Calculated properties

Within HSE06, a neutral Cu interstitial in InGa5Al2N8 in P3m1 (48-atom cell, from the pure elements) (remark: doubtful: it includes the strain energy of another functional's geometry) is found to have a defect formation energy of 4.56 eV. Bi2As2Se4TeS in P2/m was studied in MS0 (remark: doubtful: it includes the strain energy of another functional's geometry), where its energy of formation equals -0.11 eV per atom. Within r2SCAN+D3(BJ), MgAgCl3 in R-3 is found to have an energy of formation of -1.58 eV per atom. Within r2SCAN+rVV10, NbMoCo2Si2 in Pmn2_1 is found to have an energy of formation of -0.58 eV per atom. The (100) surface of TiPtAuCu in I-4m2 (7.8 Å film) was studied in r2SCAN, where its surface energy equals 1.89 J/m². NaBeP(100) in P4/nmm (7.5 Å film) was studied in r2SCAN+D4, where its electron affinity equals 2.11 eV. TaCu(100) in P4/nmm (11.1 Å film) was studied in r2SCAN, where its mean distance to the nearest neighbour equals 2.577 Å, its distance between the film's outermost nuclei equals 9.715 Å and its shortest distance between two atoms equals 2.464 Å. BaPd2Ge(11-20) in P6_3/mmc (8.8 Å film) was studied in BLYP (remark: doubtful: it includes the strain energy of another functional's geometry), where its surface energy equals 0.55 J/m². Within PBEsol, substitutional P on the O site (2-fold site) in NaCdVO4 in Cmcm (1 in 16) (remark: doubtful: the result may have an error that comes from the set-up or the analysis) is found to have a largest spin moment on one atom of 0.421 μB. The (110) surface of Mg4Pd5Bi in P4/mmm (9.1 Å film) was studied in PBEsol (remark: doubtful), where its density of states within about 0.2 eV of the Fermi level equals 0.440 states/eV per atom. Within HSE06, CaLaCuGa in F-43m is found to have a calculated band gap of 0.00 eV. Within HSE06, the (11-20) surface of RbLiRhF6 in P312 (10.5 Å film) is found to have an electron affinity of 6.73 eV. Within GFN1-xTB (tight binding), 2H-NbS2 in P63/mmc (remark: doubtful: it relaxed to a cell whose proportions differ from the given one's by over 8%) is found to have a density of states within about 0.4 eV of the Fermi level of 1.020 states/eV per atom. Within rev-vdW-DF2, diphosphorus triselenide in C2/m is found to have an energy of formation of 0.02 eV per atom. ordered Sr0.5Ca0.5Ag(110) in P4/mmm (5.3 Å film) was studied in LDA, where its density of states within about 0.2 eV of the Fermi level equals 0.595 states/eV per atom. Within HSE06, Ni8SnAs2(100) in P-1 (12.3 Å film) is found to have a work function of 4.83 eV. Substitutional Pt on the Nb site in cubic niobium-tin (1 in 24) was studied in SOGGA (remark: doubtful: it includes the strain energy of another functional's geometry), where its substitution energy equals -1.14 eV. SrPtSbAs in Amm2 was studied in r2SCAN, where its volume equals 24.5 Å³ per atom. Within HSE06, substitutional Zn on the Cu site in copper(III) oxide in Fdd2 (1 in 12) is found to have a calculated widest gap near the Fermi level of 1.358 eV, a calculated gap between filled and empty levels of 1.358 eV, a net spin moment of the cell of 1 μB and a largest spin moment on one atom of 0.682 μB. AuAg2 in Immm was studied in r2SCAN+SOC, where its density of states within about 0.2 eV of the Fermi level equals 0.252 states/eV per atom and its mean Fermi velocity equals 12.06 10⁵ m/s. Substitutional Ag on the Ga site in Ga2Se2Te in I4_1md (1 in 12) was studied in DSH (remark: doubtful), where its net spin moment of the cell equals 0.500 μB and its largest spin moment on one atom equals 0.438 μB. Fe2Pd2Ni3Pt3 in P1 was studied in LDA, where its net moment equals 0.96 μB per atom. Within BEEF-vdW, Ga substituting for Al (2-fold site) in RhAl3 in P42/mnm (1 in 24) is found to have a density of states within about 0.4 eV of the Fermi level of 0.223 states/eV per atom. SnHgS2(001) in P-1 (9.2 Å film) was studied in r2SCAN, where its calculated smallest direct gap equals 0.931 eV.